DFT results

| Formula | Case | Functional | Smallest eigenvalue of the on-site force-constant matrix of Pt [eV/Å²] | on-site IFC of Pt (intermediate axis) [eV/Å²] | Maximum principal value of the onsite force-constant tensor Φ_ii of the platinum atom [eV/Å²] |
|---|---|---|---|---|---|
| 3C-SiC | Pt interstitial (Pt_i), q = +2 | r²SCAN | 16.1 | 31.8 | 39.9 |